First-principles data

Q: What does r2SCAN+rVV10 give for monolayer ZrNCl on NiSi2(111)?
A: The work per unit area to rigidly separate the interface is 0.264 J m-2, the interfacial spacing is 3.31 Å, the contact work function is 4.566 eV and the vacuum level change (sheet-covered minus bare surface) is 0.221 eV.

Q: What does r2SCAN+rVV10 give for I41/amd Mo2N(001) on Fddd Ag2SeO4(001) (remark: this method failed a lab check: work of separation)?
A: The work of separation W_sep is 2.24 J m-2.

Task: estimate the r2SCAN with hybrid band edges result for a film of amorphous ZrO1.45N0.36 on InGaSb2 (remark: a learned potential made the glass; this method failed its lab check).
Answer: conduction band discontinuity (ZrO1.45N0.36 relative to InGaSb2) 2.057 eV and valence band discontinuity (hole barrier) 1.962 eV

Task: estimate the r2SCAN+rVV10 with HSE06 band edges result for the cubic KBr (100)/cubic Rb2S (111) interface.
Answer: valence-band offset (KBr minus Rb2S) -2.10 eV and conduction-band offset (KBr minus Rb2S) 0.46 eV

Task: estimate the r2SCAN+rVV10 with HSE06 band edges result for CsCl-type PrHg (110) on top of tetragonal MnF2 (100) (remark: this method failed a lab check: a barrier's change between two metals on one substrate; 4f levels left out).
Answer: Schottky barrier to the conduction band 1.43 eV and Schottky barrier to the valence band 3.39 eV

Task: estimate the r2SCAN with HSE06 band edges result for largely disordered Pb3Ir on amorphous Al2O3 with 2 O/nm² between them (remark: a learned potential made the glass; doubtful).
Answer: Schottky barrier to the valence band 3.92 eV

Q: What does r2SCAN+rVV10 give for the X1-La2SiO5 (010)/cubic BAs (110) interface?
A: The work of separation W_sep is 0.74 J m-2, the shortest interatomic distance across the interface is 1.43 Å and the interface dipole is -1.40 eV.

Q: What does hybrid DFT (HSE06) give for Sn in place of Si at the interface of NiSi2(111) on Si(111), type B (1.95×10¹⁴ per cm²) (remark: an idealized interface; the same calculation in r2SCAN failed its lab check)?
A: The energy of segregation from the silicon interior to the interface is -0.31 eV, the energy of segregation to the interface from within NiSi2 is -0.76 eV, the ΔE for impurity transfer (bulk Si → bulk NiSi2) is 0.46 eV and the ΔφBn, doped minus clean interface is -0.11 eV.

Q: What does r2SCAN+rVV10 give for the perovskite Ti3AlC (110)/ilmenite-type CaSnO3 (01-12) interface (remark: this method failed a lab check: work of separation)?
A: The work of separation W_sep is 3.43 J m-2.

Task: estimate the r2SCAN+rVV10 result for I4/mcm Hf2Si(101) on I4/mmm VNi3(112).
Answer: work of separation W_sep 4.30 J m-2, shortest interatomic distance across the interface 2.27 Å and work function of Hf2Si minus that of VNi3 -1.63 eV

Q: What does r2SCAN+rVV10 with HSE06 band edges give for C2/m MgMoO4(110) on I4/mmm BaO2(110)?
A: The valence-band offset (MgMoO4 minus BaO2) is -2.19 eV and the conduction-band offset (MgMoO4 minus BaO2) is -0.93 eV.

Q: What does DFT (r2SCAN) give for a film of amorphous B0.9Y0.1O1.5 on GaN (remark: a learned potential made the glass)?
A: The insulator density is 2.033 g/cm³ and the optical dielectric constant of the insulator is 2.194.

Q: What does r2SCAN with HSE06 band edges give for PtSb on top of 4H-SiC (000-1) (remark: this method failed its lab check)?
A: The Schottky barrier to the conduction band is 1.21 eV and the Schottky barrier to the valence band is 1.93 eV.

Task: estimate the r2SCAN+rVV10 with HSE06 band edges result for P4/nmm LiOH(001) on Pm-3m Ca3BiN(100).
Answer: valence-band offset (LiOH minus Ca3BiN) -4.99 eV and conduction-band offset (LiOH minus Ca3BiN) 0.49 eV

Task: estimate the r2SCAN+rVV10 result for a film of RuAl (110) on LaAlO3 (10−14) (rhombohedral perovskite structure).
Answer: interfacial separation 1.61 Å

Task: estimate the r2SCAN+rVV10 with HSE06 band edges result for the fluorite CaF2 (111)/antifluorite Mg2Si (111) interface.
Answer: valence-band offset (CaF2 minus Mg2Si) -7.08 eV and conduction-band offset (CaF2 minus Mg2Si) 1.87 eV

Q: What does HSE06+SOC give for the In0.625Ga0.375As0.6875P0.3125–In0.75Ga0.25As0.8125P0.1875 heterointerface on a (001) InP substrate?
A: The conduction-band offset (In0.75Ga0.25As0.8125P0.1875 minus In0.625Ga0.375As0.6875P0.3125) is -0.109 eV, the valence-band offset (In0.625Ga0.375As0.6875P0.3125 minus In0.75Ga0.25As0.8125P0.1875) is -0.071 eV, the calculated band gap of In0.625Ga0.375As0.6875P0.3125 is 0.810 eV and the calculated band gap of In0.75Ga0.25As0.8125P0.1875 is 0.630 eV.

Task: estimate the a dielectric-dependent hybrid+SOC result for β-Al0.25Ga1.75O3/β-Al1.5In0.5O3 on β-Al0.25Ga1.75O3(010) (remark: this method failed a lab check: barrier for holes).
Answer: valence-band offset (β-Al0.25Ga1.75O3 minus β-Al1.5In0.5O3) 0.255 eV

Q: What does r2SCAN+rVV10 with HSE06 band edges give for the rhombohedral In6WO12 (11-20)/rhombohedral NaRhO2 (0001) interface?
A: The valence-band offset (In6WO12 minus NaRhO2) is -2.17 eV and the conduction-band offset (In6WO12 minus NaRhO2) is -1.70 eV.

Q: What does r2SCAN+rVV10 give for P21/c MoO2(010) on Pnma LaGaO3(110) (remark: this method failed a lab check: work of separation)?
A: The work of separation W_sep is 1.59 J m-2.

Q: What does DFT (r2SCAN) give for a film of amorphous In0.6Ga0.4O1.5 on GaN (remark: a learned potential made the glass)?
A: The insulator density is 6.088 g/cm³ and the optical dielectric constant of the insulator is 4.070.

Task: estimate the r2SCAN+rVV10 result for the cubic SrTiO3 (110)/cubic SnTe (110) interface.
Answer: work of separation W_sep 0.45 J m-2, shortest interatomic distance across the interface 2.21 Å and interface dipole -0.47 eV

Q: What does r2SCAN+rVV10 give for the hexagonal SrP (10-10)/orthorhombic InVO4 (001) interface?
A: The work of separation W_sep is 2.09 J m-2, the shortest interatomic distance across the interface is 2.40 Å and the interface dipole is -0.61 eV.

Task: estimate the r2SCAN+rVV10 result for the trigonal Si3N4 (10-10)/orthorhombic CaBr2 (010) interface.
Answer: work of separation W_sep 1.24 J m-2, shortest interatomic distance across the interface 2.19 Å and interface dipole -0.17 eV